Calculated properties

r2SCAN+rVV10 run on GeO6PbTi (P312) finished: volumetric mass density = 7.07 g/cm^3, energy relative to competing phases = 45 meV/atom, cohesive energy E_c = 5.31 eV per atom
r2SCAN+rVV10 run on tetragonal bismuth oxyiodide finished: volumetric mass density = 7.94 g/cm^3, energy relative to competing phases = -45 meV/atom, cohesive energy E_c = 3.38 eV per atom [experimental value: density = 7.92 g/cm³]
r2SCAN meta-GGA run on LuRu2Ta7 (P4/mmm), ISPIN = 1 finished: volumetric mass density = 15.51 g/cm^3, cohesive energy E_c = 7.51 eV per atom, N(E_F) = 0.873 per eV per atom
r2SCAN meta-GGA run on GeNiTb (Pnma) finished: volumetric mass density = 9.09 g/cm^3, energy relative to competing phases = -34 meV/atom, N(E_F) = 0.59 per eV per atom
GGA-PBE run on hcp rhodium (P6_3/mmc) finished: volumetric mass density = 12.12 g/cm^3, cohesive energy E_c = 5.69 eV per atom, N(E_F) = 1.69 per eV per atom [experimental value: Rh (Fm-3m): density = 12.41 g/cm³ (wrought metal), cohesive energy = 5.77 eV per atom (heat of sublimation)]
r2SCAN meta-GGA run on Li4Cu4P3 (P-3m1) finished: volumetric mass density = 4.41 g/cm^3, energy relative to competing phases = 47 meV/atom, cohesive energy E_c = 3.37 eV per atom, N(E_F) = 0.31 per eV per atom
r2SCAN meta-GGA run on InKO2 (R-3m) finished: volumetric mass density = 5.33 g/cm^3, energy relative to competing phases = -118 meV/atom
r2SCAN meta-GGA run on LaIrAl (Pnma) finished: volumetric mass density = 9.44 g/cm^3, energy relative to competing phases = -39 meV/atom, cohesive energy E_c = 5.77 eV per atom, N(E_F) = 0.62 per eV per atom